According to RPBE//rev-vdW-DF2, the surface reaction HCHO* → CH2* + O* on the Al-terminated γ-TiAl(110) surface (remark: not checked against measurements) has a reaction energy for separately adsorbed reactants and products of -1.60 eV.
At the optB88-vdW//r2SCAN+rVV10 level, the reaction [C4H9S]* + MoO2Cl2 → Cl* + [C4H9S]MoO2Cl at a full inhibitor layer of butanethiol (bound by BuSH → C4H9S* + H*; 0.8 per nm²) on clean amorphous HfO2 (1.19 nm² of surface per supercell) (remark: not checked against measurements; one patch of a glass that a learned potential made) shows an energy of the separated products relative to the separated reactants of -0.22 eV.
According to r2SCAN+rVV10//rev-vdW-DF2, CHC* → C2* + H* on Ru(0001) precovered with 7.9 CO/nm² (slab area 1.02 × 10⁻¹⁴ cm² per cell) (remark: not checked against measurements) has a reaction energy for separately adsorbed reactants and products of 0.69 eV.
According to RPBE//rev-vdW-DF2, the reaction CH3C(CH2)CH2* → tmm* + H* on N-terminated ε-TaN(10-11) (tmm: trimethylenemethane) (remark: not checked against measurements) has a reaction energy for separately adsorbed reactants and products of -0.74 eV.
At the rev-vdW-DF2 level, the reaction BH2F* → BHF* + H* on Mo(110) (remark: not checked against measurements) shows a reaction energy for separately adsorbed reactants and products of -0.31 eV.
According to r2SCAN+rVV10, the reaction CH3* + H* → CH4(g) (recombinative desorption) at two neighbouring rebonded atoms at a step's foot (Si-CH3 and Ge-H) on otherwise clean Si(001)-2×1 with rebonded SB steps (4.73 nm² cell) (remark: not checked against measurements; other bonds change too; the steps were kept buckled, though a level form with spins is lower in some methods) has an E_rxn to fully separated products of 1.53 eV, an energy change of reaction up to the adsorbed products of 1.37 eV and an energy of desorption of the gaseous product of 0.16 eV.
According to optB88-vdW//rev-vdW-DF2, the step TaH2* + H* → TaH* + H2* on TaSi2(10-12) with Si termination (remark: this method puts whole depositions too far uphill; the surface itself rearranges) has a reaction energy for separately adsorbed reactants and products of 0.83 eV.
According to optB88-vdW//rev-vdW-DF2, the decomposition of the HCl adsorbate to Cl and H adatoms on mixed Al/Co-terminated CoAl(110) (remark: not checked against measurements) has a reaction energy for separately adsorbed reactants and products of -1.94 eV.